Calculated properties

CH3N(CH)NH2 adsorbed on Ru(0001) was studied in r²SCAN+rVV10//rev-vdW-DF2 (remark: the same calculation in rev-vdW-DF2 missed its lab check), where its formation energy (against CH4(g), NH3(g) and H2(g)) equals 2.38 eV. Within HSE06 hybrid DFT, the polar Pca2₁ phase of ZrO2 with 6.25 cat.% In and 6.25 cat.% Ta (stress-free, one Zr28In2Ta2O64 SQS, monodomain, 1 = long axis, 3 = polarization direction with fluorite as the nonpolar reference) (remark: not checked against measurements) is found to have a piezoelectric constant e33 of -1.51 C/m², a piezoelectric constant e31 of -2.47 C/m², a piezoelectric constant e32 of -1.81 C/m², a piezoelectric constant e15 of -0.37 C/m² and a piezoelectric constant e24 of 0.63 C/m². The reaction Mo(NtBu)2(NMe2)* + H2 → MoH(NtBu)(NHtBu)(NMe2)* on amorphous Al2O3 with 7.2 OH per nm², carrying the product of O-H* + Mo(NtBu)2(NMe2)2 → O-Mo(NtBu)2(NMe2)* + HNMe2 (2.22 nm² cell, gas at 10 Pa) was studied in transition-state theory on r²SCAN+rVV10 (remark: not checked against measurements; one patch of a glass that a learned potential made; the precursor's own reaction is doubtful; the product can fall back, so it assumes a further step that takes 1 s; the slab has a lower form; with estimated vibrations), where its log10 of the net rate per site in s⁻¹, ignoring competing reactions (150 °C) equals -15.7, its log10 of the net rate per site in s⁻¹, ignoring competing reactions (250 °C) equals -12.3, its log10 of the net rate per site in s⁻¹, ignoring competing reactions (350 °C) equals -11.4 and its log10 of the net rate per site in s⁻¹, ignoring competing reactions (450 °C) equals -11.5. An N atom (in C2H6N; bonded to 2 C, and to Al of the surface) of the adsorbed product of the step Hf(NMe2)4 → Hf(NMe2)3* + NMe2* on bare AlN(10-10) (coverage 1.08 per nm²) was studied in r²SCAN ΔSCF on r²SCAN+rVV10 geometries (remark: not checked against measurements; the product may have lower forms), where its core-level N 1s binding-energy shift (relative to N bonded to 2 C and Hf in gaseous Hf(NMe2)4) equals -0.21 eV, its initial-state part of the N 1s shift (relative to N bonded to 2 C and Hf in gaseous Hf(NMe2)4) equals 0.86 eV and its final-state (screening) part of the N 1s shift (relative to N bonded to 2 C and Hf in gaseous Hf(NMe2)4) equals -1.07 eV. the K–Sb pair (neutral atoms, isolated) (spin-polarized (unrestricted), lowest state found) was studied in scalar-relativistic r²SCAN, where its net number of unpaired spins (0.3 Å apart) equals 0.00, its net number of unpaired spins (0.35 Å apart) equals 2, its net number of unpaired spins (0.4 Å apart) equals 2, its net number of unpaired spins (0.45 Å apart) equals 2, its net number of unpaired spins (0.5 Å apart) equals 2 and its net number of unpaired spins (0.6 Å apart) equals 4. The reaction Ru(dmbd)(CO)3 → Ru(dmbd)(CO)2* + CO* (Ru(dmbd)(CO)3 = tricarbonyl(2,3-dimethylbutadiene)ruthenium) at a full inhibitor layer of butanethiol (bound by BuSH → C4H9S* + ½ H2; 6.1 per nm²), less one molecule per cell, on bare copper(111) (A = 1.48 nm² per cell) was studied in rev-vdW-DF2//r²SCAN+rVV10 (remark: not checked against measurements; a higher saddle may lie on the way; the inhibitors move aside, over an unknown barrier; the top may be a constrained point on the way into the layer), where its transition-state energy (relative to the separated reactants) equals 2.40 eV. Within r²SCAN+rVV10, HfCl4 adsorbed on Ge(100)-(2×1), with one Cl on each dimer atom (coverage 0.78 per nm², intact) is found to have a deformation energy of the surface of 0.23 eV, a deformation energy of the adsorbate of 0.38 eV, an interaction energy of the deformed adsorbate and surface of -1.01 eV, a nonlocal dispersion term of the adsorption energy of -0.50 eV, a zero-point energy change on adsorption of 0.02 eV and a highest harmonic wavenumber of the adsorbate of 386 cm-1. Within rev-vdW-DF2, the reaction MoBr4* → MoBr3* + Br* on Mo(110) precovered with 8.0 N per nm² (1.12 nm² cell) (remark: this method missed its lab check on clean surfaces' barriers; the saddle has no imaginary mode on a rigid slab; the layer rearranges into a higher form than its reference, and a lower one may exist) is found to have an energy of the transition state relative to the gas-phase reactant of -3.08 eV. Within harmonic transition-state theory on rev-vdW-DF2, splitting of chemisorbed SiFI3 into adsorbed SiFI2 and an iodine adatom on Si-terminated C54-type TiSi2(111) (remark: this method missed its lab check on barriers) is found to have a log10 of the forward rate constant in s⁻¹ (200 °C) of 11.1, a log10 of the forward rate constant in s⁻¹ (300 °C) of 11.4, a log10 of the forward rate constant in s⁻¹ (400 °C) of 11.5, a log10 of the backward rate constant in s⁻¹ (300 °C, per site at unit coverages) of 0.6 and a log10 of the reaction probability per collision from the gas (300 °C) of -0.6. Va(Be)–H(i) in wurtzite beryllium monoxide (most stable configuration of each charge state) was studied in DD-r²SCAN (remark: not checked against measurements), where its relaxation volume (charge -1, Fermi level at the valence band top) equals 2.8 Å³, its relaxation volume (charge -1, Fermi level at the conduction band bottom) equals -5.3 Å³, its slope of the formation energy with tensile biaxial strain in the (001) plane (charge -1, Fermi level at the valence band top) equals -115 meV/%, its slope of the formation energy with tensile strain under uniaxial stress along [100] (charge -1, Fermi level at the valence band top, minimum over orientations) equals -59 meV/% and its slope of the formation energy with tensile strain under uniaxial stress along [100] (charge -1, Fermi level at the valence band top, maximum over orientations) equals -35 meV/%. A Si dangling bond (backed by three Si, a centre of the Pb family) (charge +1; 1.0 Å into the Si from the interface; nearest its centre are Si at 0.0 Å, Si at 2.3 Å and Si at 2.3 Å) in a stack of Si(110) with an overlayer of SiO2 was studied in PBEsol on HSE06 geometries (remark: atoms' shifts narrowly missed their lab check; one small model of the interface), where its initial-state Si 2p binding-energy shift caused by the defect (mean over 2 atoms 3.5 Å from the defect's centre) equals 0.46 eV, its initial-state Si 2p binding-energy shift caused by the defect (one atom 3.6 Å from the defect's centre) equals 0.43 eV, its initial-state O 1s binding-energy shift caused by the defect (one atom 3.7 Å from the defect's centre) equals 0.34 eV, its initial-state O 1s binding-energy shift caused by the defect (one atom 3.8 Å from the defect's centre) equals 0.32 eV, its initial-state Si 2p binding-energy shift caused by the defect (mean over 2 atoms 3.9 Å from the defect's centre, the lower in value of 2 sorts there) equals 0.32 eV and its initial-state Si 2p binding-energy shift caused by the defect (one atom 3.9 Å from the defect's centre, the higher in value of 2 sorts there) equals 0.41 eV. Within r²SCAN+rVV10, the initially bare GaAs(110) surface at HF coverage of 4.4 nm⁻² (surface area of 1.35 nm² per cell) is found to have a mean Bader charge (added F bonded to 1 Ga) of -0.74 e and a mean F-Ga bond length (added F bonded to 1 Ga) of 1.772 Å. Within r2SCAN meta-GGA, fcc iridium (110) surface with one adsorbed nitrogen atom per cell (slab cell with in-plane area A = 125 Å^2) is found to have a mean Ir-N bond length between added atoms and the substrate of 1.83 Å. Within LAK on r²SCAN geometries, a Zn atom (bonded to 5 O at 1.95 to 2.19 Å) in amorphous In-Ga-Zn-O (In:Ga:Zn = 5:1:3) (sample 4, generated by quenching, no defect introduced) (remark: such values missed their lab check; a learned potential made the glass) is found to have a quadrupole coupling C_Q of ⁶⁷Zn of 21.7 MHz. Cu on C's site in C (Fd-3m) (charge -2, spin 1/2, about Cs symmetry, nucleus: C with 4 C at 1.53 to 1.55 Å, 3.97 Å from the atom with the most spin) was studied in PBEsol on HSE06 geometries, where its isotropic ¹³C hyperfine coupling a equals 19.6 MHz, its axial ¹³C hyperfine coupling b (A∥ = a + 2b) equals 2.50 MHz and its net spin on the atom (in its Voronoi cell) equals 0.020 electrons. ScRuSi (scandium ruthenium silicide) (Pnma) (monocrystalline with (100) top facet, current flow in the plane of that facet and normal to [010], zero surface specularity) was studied in r²SCAN + a Boltzmann size-effect model (remark: not checked against measurements; its bulk resistivity comes from a calculation that missed its lab check), where its square-wire resistivity at 295 K (5 nm wide) equals 89.1 μΩ cm, its square-wire resistivity at 295 K (10 nm wide) equals 78.5 μΩ cm and its square-wire resistivity at 295 K (20 nm wide) equals 73.5 μΩ cm. Within PBEsol on r²SCAN+rVV10 geometries, a perovskite SrTiO3 supercell of 4 formula units with 1 Ti replaced by Y and 1 H added interstitially (lowest-energy config. found, stress = 0, SG P1, pseudocubic a ≤ b ≤ c) (remark: not checked against measurements) is found to have a mean Born effective charge of Y along a of 4.81 e, a mean Born effective charge of Y along b of 3.83 e, a mean Born effective charge of Y along c of 4.89 e, a mean Born effective charge of O along a of -2.98 e, a mean Born effective charge of O along b of -2.63 e and a mean Born effective charge of O along c of -2.60 e. Within ωB97M-V//r²SCAN+rVV10, the reaction NH2N(CH3)2(g) → NH2* + N(CH3)2* (dissociative adsorption; NH2 goes to the N atom and N(CH3)2 to the Ga atom) at two top atoms that surface each other across a trough (bare Ga and bare N) on clean (10-10)-oriented GaN surface (A = 1.32 nm² per surface cell) (remark: not checked against measurements) is found to have an adsorption energy before reaction (negative if bound) of -2.34 eV and a reaction energy (from the separated reactants to the product) of -1.66 eV. Within DFT (PBEsol), charge-compensated Al/Ce co-doped polar orthorhombic ZrO2 (Pca2_1) with Al on 6.25% and Ce on 3.12% of cation sites and vacancies on 1.56% of O sites (relaxed lattice parameters and positions (zero stress), one Zr29Al2CeO63 SQS, no configurational averaging) (remark: not checked against measurements) is found to have a mean optical permittivity of 5.49. The reaction O-[C3H9Si]* + WF6 → O-WF5* + [C3H9Si]F at a full inhibitor layer of (dimethylamino)trimethylsilane (bound by SiMe3(NMe2) + H* → SiC3H9* + C2H7N; 2.8 per nm²) on amorphous SiO2 with 4.1 OH per nm² (1.45 nm² cell) was studied in optB88-vdW//r²SCAN+rVV10 (remark: not checked against measurements; one patch of a glass that a learned potential made; the slab has a lower form), where its transition-state energy (relative to the separated reactants) equals 1.21 eV, its activation barrier (from the adsorbed state) equals 1.65 eV, its reaction energy (from the separated reactants to the adsorbed products) equals -0.32 eV and its reaction energy (from the separated reactants to the separated products) equals -0.22 eV. CH3CH adsorbate on CoSi2(111), Si-terminated was studied in r²SCAN+rVV10//rev-vdW-DF2 (remark: the same calculation in rev-vdW-DF2 missed its lab check), where its formation energy (against CH4(g) and H2(g)) equals 1.42 eV. Within PW6B95-D3(BJ)//ωB97X-D3(BJ) (ωB97X-V for some structures), the gas-phase silylation Ru(Me-amd)2(CO)2 + Si2H6 → Ru(Me-amd)(SiH3)(CO)2 + SiH3N(C(CH3)(NCH3))(CH3) (Me-amd: N,N'-dimethylacetamidinate) (remark: not checked against measurements) is found to have a reaction enthalpy at 298 K of -45.4 kJ/mol. Within ωB97M-V/SMD//B3LYP-D4 with no outer waters, [GeF3(OH)3]²⁻ + HF ⇌ [GeF4(OH)2]²⁻ + H2O in water (remark: not checked against measurements, and ωB97M-V/SMD's mean absolute error on binding constants is 8.1 log units) is found to have a log10 of the equilibrium constant at 25 °C of 9.7 and a standard Gibbs energy of reaction at 25 °C of -55.6 kJ/mol. the gas-phase reaction AuMe(C2H4) → AuMe + C2H4 was studied in a collision-limit estimate on r²SCAN-D4//PBE0-D3(BJ) (remark: not checked against measurements), where its log10 of an upper bound on the high-pressure rate constant in s⁻¹ (200 °C) equals 3.5, its log10 of an upper bound on the high-pressure rate constant in s⁻¹ (300 °C) equals 5.8 and its log10 of an upper bound on the high-pressure rate constant in s⁻¹ (400 °C) equals 7.4. Within transition-state theory on CCSD(T)//PBE0-D3(BJ), the gas-phase reaction Sn(iPr)(NMe2)3 + NH3 → Sn(iPr)(NH2)(NMe2)2 + HNMe2 (remark: not checked against measurements; the barrier from the reactants' complex may be much higher) is found to have a log10 of the rate per molecule in s⁻¹ under 100 Pa of the co-reactant (200 °C) of -3.8, a log10 of the rate per molecule in s⁻¹ under 100 Pa of the co-reactant (300 °C) of -2.7 and a log10 of the rate per molecule in s⁻¹ under 100 Pa of the co-reactant (400 °C) of -1.8. dangling bond on a silicon atom with two Si and one O nearest neighbors, in the vicinity of the interface of the Si(001)/SiO2/HfO2 stack (0.5 Å into the Si from interface 4, the lower (001) face of Si against SiO2, total charge 0, reaction: Si-H + H2S → Si-SH + H2) was studied in HISS + transition-state theory with a kT/h prefactor (remark: one path at one site in one model; not checked against measurements), where its log10 of the zero-point-corrected forward rate per second (at 125 °C) equals -8.3 and its log10 of the zero-point-corrected forward rate per second (at 400 °C) equals 0.6. the reaction Ti(CH3CH(CH3)O)* + H* → Ti* + CH3CH(CH3)OH* on N/Ti-terminated TiN(100) was studied in rev-vdW-DF2 (remark: this method missed its lab check; the saddle is only one stage's, and another may be higher; DFT didn't follow the whole path), where its activation barrier from the separately adsorbed reactants equals 1.39 eV. Within G₀W₀@r²SCAN + r²SCAN relaxation energies, interstitial As in monoclinic ZrO2 (P21/c) (remark: a lower state may be missing; the host's gap may be too narrow; not converged with the cell's size; not checked against measurements) is found to have a transition level above valence band (-1/-3) of 4.33 eV. N(i) in diamond cubic elemental silicon (Fd-3m) (neutral charge state, 1 unpaired electron, defect concentration 1 × 10²⁰ cm⁻³) was studied in PBEsol (partly with r²SCAN force constants) + T-matrix and Boltzmann transport (remark: the same calculation in r2SCAN missed its lab check; leaves out scattering by the defect's spin or reorientation; from a small supercell, whose images affect the defect strongly), where its lattice thermal conductivity at 300 K (free paths limited by boundaries to 20 nm) equals 11.4 W/(m K), its lattice thermal conductivity at 300 K (free paths limited by boundaries to 100 nm) equals 21.0 W/(m K) and its lattice thermal conductivity at 300 K (free paths limited by boundaries to 1000 nm) equals 34.7 W/(m K). The band of the C-H stretch of CH3 bonded to N (the highest in wavenumber of 3 such; one mode per cell) at the reacting site after the step Hf(NEtMe)4 → Hf(NEtMe)3* + NEtMe* on bare β-Si3N4(0001) (1.5 nm² cell) was studied in DFT (PBEsol) (remark: not checked against measurements; the product may have lower forms; rough, from few k-points), where its infrared intensity (per cell, summed over both in-plane directions) equals 73 km/mol. Within HSE06 hybrid DFT, interstitial Se inside the layer in free-standing monolayer WSe2 (2H) under 4% biaxial tension (remark: the same atoms are lower as another defect; such values missed their lab check) is found to have a transition level above valence band (+1/0) of 0.43 eV, a transition level below conduction band (+1/0) of 1.06 eV, a transition level relative to the vacuum level (+1/0) of -5.16 eV, a transition level above valence band (0/-1) of 1.58 eV, a transition level below conduction band (0/-1) of -0.09 eV and a transition level relative to the vacuum level (0/-1) of -4.01 eV. An O atom (bonded to 2 Hf at 2.02 to 2.04 Å and 1 La at 2.45 Å; bonded to the added La; 4.9 Å into the monoclinic HfO2(001) from the electrode's outer plane) at La on Hf's site (2.8 Å into the monoclinic HfO2(001) from the electrode's outer plane) in a stack of monoclinic HfO2(001) between Ti3AlC(001) electrodes was studied in r2SCAN meta-GGA (remark: one small model of the interface; the stack's own moments are left out), where its Bader charge of O (ground state) equals -1.33 e and its gain of electrons on the atom with a core hole (in the bands within about 1 eV of the Fermi level) equals 0.00.